Mo<sub>2</sub>STe<sub>3</sub> (space group P-3m1), ordered, space group P3m1, 14% unlike pairs
functional: LAK
remark: doubtful: it includes the strain energy of another functional's geometry
E<sub>rel</sub> (reference: P3m1 ordering, 22% unlike pairs): 3.561 meV atom⁻¹